r²SCAN and r²SCAN+rVV10 run on Ca3Sb2 (P-3m1) finished: highest infrared-active longitudinal optical mode frequency = 224 cm⁻¹
r²SCAN and r²SCAN+rVV10 run on Cd2Sn2SbP3 (C2) finished: highest infrared-active longitudinal optical mode frequency = 344 cm⁻¹
r²SCAN and r²SCAN+rVV10 run on BiCa4NTe (Cmcm) finished: highest infrared-active longitudinal optical mode frequency = 440 cm⁻¹
r²SCAN and r²SCAN+rVV10 run on InPSSe3 (P1) finished: highest infrared-active longitudinal optical mode frequency = 537 cm⁻¹
r2SCAN meta-GGA run on GaLaO4Sr (I4mm) finished: highest infrared-active longitudinal optical mode frequency = 697 cm⁻¹
r²SCAN+U and HSE06 run on AlCrMnO4 spinel (Imma) finished: highest infrared-active longitudinal optical mode frequency = 759 cm⁻¹
r²SCAN and r²SCAN+rVV10 run on CdBeTe2 (Pmc21) finished: highest infrared-active longitudinal optical mode frequency = 478 cm⁻¹
r2SCAN meta-GGA run on Ag2Cl4Pd (Cmce) finished: highest infrared-active longitudinal optical mode frequency = 325 cm⁻¹
r2SCAN meta-GGA run on La2ScSbO7 (Imma) finished: highest infrared-active longitudinal optical mode frequency = 696 cm⁻¹
r2SCAN meta-GGA run on SrAu2(SO4)4 (Fddd) finished: highest infrared-active longitudinal optical mode frequency = 1357 cm⁻¹
r²SCAN+U and HSE06 run on Ce(HCO2)3 (R3m) finished: highest infrared-active longitudinal optical mode frequency = 3028 cm⁻¹
r2SCAN meta-GGA run on BeGeN2 (I-42d) finished: highest infrared-active longitudinal optical mode frequency = 924 cm⁻¹
r²SCAN+U and HSE06 run on BFeO4Pb (Pnma) finished: highest infrared-active longitudinal optical mode frequency = 1310 cm⁻¹
r²SCAN and r²SCAN+rVV10 run on Cu2C4N2H3SCl (P-1) finished: highest infrared-active longitudinal optical mode frequency = 3187 cm⁻¹
r²SCAN and HSE06 run on CrIn2O8Te (Cmmm) finished: highest infrared-active longitudinal optical mode frequency = 836 cm⁻¹
r²SCAN+rVV10 and PBEsol+U run on Ga2NiS4 (P-3m1) finished: highest infrared-active longitudinal optical mode frequency = 431 cm⁻¹